At the HSE06 ΔSCF level, an Al atom (bonded to 4 O at 1.74 to 1.88 Å; 2.7 Å from the defect's centre; 5.0 Å into the amorphous Al2O3 from the interface) at an O vacancy with added N (charge +1; 5.2 Å into the amorphous Al2O3 from the interface) in a stack of non-crystalline Al2O3 layer over a non-crystalline In3GaZn2O8 underlayer (remark: atoms' shifts narrowly missed their lab check; one small model of the interface; includes a wider rearrangement of the stack; the frozen core made Al's shifts 12% off in test molecules) shows an Al 2p CLS vs. mean BE inside defect-free a-Al2O3 of 0.31 eV.

According to PBE0-D3(BJ)//ωB97X-D3(BJ), gaseous ZrOF2 (name: difluorooxozirconium) (remark: not checked against measurements) has a first vertical ionization energy of 11.23 eV, an adiabatic ionization energy of 10.38 eV, a vertical EA of 1.53 eV, an adiabatic EA of 1.64 eV and a VDE (anion) of 1.77 eV.

According to DFT-r2SCAN, a boron interstitial in monoclinic HfO2 [P2_1/c, no. 14] (net spin 1 μB at charge +2 and 0 μB at charge +1, in a metastable form at charge +1) (remark: one charge is never the lowest (negative U); such values missed their lab check) has a Franck–Condon energy E_FC in final charge state +2, from the ground-state geometry of initial charge state +1 of 1.47 eV, a S (q = +2, from the q = +1 geometry) of 42, a ħω_eff, charge state q = +2, along the +2/+1 configuration coordinate of 31 meV, a Franck–Condon energy E_FC in final charge state +1, from the ground-state geometry of initial charge state +2 of 1.30 eV, a S (q = +1, from the q = +2 geometry) of 34 and a ħω_eff, charge state q = +1, along the +2/+1 configuration coordinate of 33 meV.

According to DFT-r2SCAN, an In atom (with a share of the trapped electrons; neighbours O at 2.16, 2.21, 2.32 and 2.33 Å; nearest metal Zn at 2.73 Å; 1.9 Å from the defect) at an O vacancy (charge 0; the missing O was bonded to 2 In, 1 Ga and 1 Zn; nearest metals In at 1.9 Å, Zn at 2.0 Å, Ga at 2.0 Å, In at 2.1 Å and Zn at 3.3 Å) in amorphous InGaZnO4 (a-InGaZnO4) (remark: a learned potential made the glass) has a change in s-orbital occupation in the atomic sphere relative to the same atom in the defect-free structure of 0.13.

According to HSE06 on r²SCAN geometries, a Ga atom (bonded to 4 O; 2.76 Å from the defect) at interstitial H (charge -1; as a hydroxyl; nearest metals Ga at 2.4 Å, Zn at 2.5 Å, Zn at 2.5 Å, In at 2.5 Å and Zn at 2.6 Å) in non-crystalline In–Ga–Zn oxide with [In]:[Ga]:[Zn] = 2:1:3 (remark: such values missed their lab check; a learned potential made the glass; it may ionize in a larger cell; metals trap two of the electrons, and in HSE06 such forms are almost never as stable as charge +1; includes a lasting rearrangement of the glass) has a ⁷¹Ga quadrupolar coupling constant C_Q of 18.3 MHz.

According to CCSD(T)//ωB97X-D3(BJ), dissociative electron attachment to gas-phase CoCl(CO) producing CoCl⁻ and CO (remark: not checked against measurements) has a reaction threshold energy from thermochemistry at 0 K of 0.44 eV.

At the RPBE//rev-vdW-DF2 level, the reaction cyclo[CH(CH(CH3)2)CH2CH2CH(CH3)CH2CH2]* → cyclo[C(CH(CH3)2)CH2CH2CH(CH3)CH2CH2]* + H* on Ru(10-15) (remark: not checked against measurements) shows a reaction energy E_rxn, non-interacting separate adsorbates of 0.16 eV.

At the RPBE//r²SCAN+rVV10 level, the ligand transfer F* + Hacac → acac* + HF, which hands acac to a top Al atom (originally bonded to 4 F and 2 O) on non-crystalline AlOF (1.39 nm² cell) (remark: not checked against measurements; one site of one small amorphous model; other bonds change too; the starting site has a lower form) shows a reaction energy before product desorption, relative to the separated reactants of 2.00 eV.

According to harmonic transition-state theory on r²SCAN+rVV10//rev-vdW-DF2, the SiH3I* → SiH2I* + H* step on the Si-terminated IrSi(011) slab (axes b < a < c) (remark: the same calculation in rev-vdW-DF2 missed its lab check on barriers; the saddle has no imaginary mode on a rigid slab; it probably has a faster way to split; the saddle is mainly another motion than the bond's breaking) has a log₁₀ of the forward rate constant k_f (s⁻¹) at 200 °C of 12.2, a log₁₀ of the forward rate constant k_f (s⁻¹) at 300 °C of 12.2, a log₁₀ of the forward rate constant k_f (s⁻¹) at 400 °C of 12.2, a log10 of the site-normalized backward rate constant in s⁻¹ at unit coverages, 300 °C of -4.9 and a log10 of the reactive uptake coefficient per gas-surface collision at T = 300 °C of 0.0.

According to ωB97M-V/SMD//B3LYP-D4, the first transition state in the aqueous cleavage of the Si-O bond of Si(OH)3-OCH3 (a cluster model of deposited SiO2) by water (3 further explicit waters, in pure water, associative path; at this point: Si-O forms) has a Si(central)–O(leaving) Wiberg index of 0.66, an IAO partial charge of the central Si of 1.90 e, an IAO charge q(O) of the leaving atom of -0.78 e and a bond order (Wiberg) of the nascent Si–O bond of 0.24.

According to DFT-r2SCAN, a (111)-oriented surface of cubic TaC [Fm-3m, no. 225] (15.5 Å slab, with a stepped cut in a cell of 6.31 × 6.31 Å at 60°, on one of the slab's two faces, for the Ta atom 2.07 Å below the outermost atom) has a Bader effective charge Q of 2.05 e and a d_min(Ta-C) of 2.215 Å.

At the PBEsol ΔSCF on r²SCAN+rVV10 geometries level, a Si atom (in Cl2Si; bonded to 2 Cl, and to 2 Ru of the surface) of reacted SiHCl3 (split into Cl2Si (on Ru), H (on Ru) and Cl (on Al and Ru)) on pristine RuAl(110) (coverage 1.00 per nm²) (remark: its lab check passed, but had no case like this; other products may be lower) shows a binding energy of the Si 2p3/2 photoemission line (zero at the Fermi level, calibrated using one measured line) of 100.33 eV.

According to LC-ωPBE-D3(BJ)/SMD//B3LYP-D4, the aqueous oxidation of the Si-H bond of Si(OSiH3)3-H (a cluster model of silicon's native oxide) by H2O2 with HF (3 further explicit waters, etchant at 1 mol/L, its parts already together, multistep oxidation) (remark: this method missed its lab check; the change with temperature is unreliable) has a log10 of the Eyring rate constant per bond (s⁻¹) at 80 °C and 1 M preassociated etchant of -10.0.

At the DFT-HSE06 level, a-In-Ga-Zn-O (In:Ga:Zn = 1:1:2) containing an H_i defect (Fermi level at the conduction band minimum, against ½H2) (remark: a learned potential made the glass; the activation energy is too high, to judge by measurements) shows a standard deviation among samples of the sum E_f(most stable site) + long-range E_m, charge +1 of 0.07 eV.

According to r²SCAN+rVV10, 3-hexyne adsorbed on bare Pt(111) surface (1.07 nm² cell) (remark: its electronic state is in doubt) has an energy change on adsorption of the intact molecule (negative if bound) of -3.26 eV.

At the optB88-vdW//rev-vdW-DF2 level, the reaction ZrCl2* → ZrCl* + Cl* on Si-terminated ZrSi2(021) (axes c < a < b) (remark: the same calculation in rev-vdW-DF2 missed its lab check; the barrier may be too low, as DFT didn't follow the whole path) shows an activation energy from the adsorbed reactant of 0.85 eV.